First-principles data

| Compound | System | Theory | Remark | Result |
|---|---|---|---|---|
| O3 adsorbate on Ir(111) with an existing adlayer of 1.9 C5H4Me per nm² | 1.61 nm² cell | rev-vdW-DF2 | this method missed its lab check on clean surfaces; includes a transfer of charge that depends on the cell, and is probably overstated; an adsorbed state may be short-lived; only a state on top of the layer, and a chemisorbed one may have been missed; it may split as it lands | adsorption energy (negative if bound) -0.92 eV |
| atomic N adsorbed on hydroxylated bixbyite Y2O3(111), with 3.1 bridging OH per nm² | coverage 0.52 per nm² | r²SCAN+rVV10 | a bond of the surface opens | net Bader charge on the adsorbate -0.70 e; vacuum level shift on adsorption 0.07 eV; magnitude of the adsorbate's Hirshfeld spin moment 0.58 μB |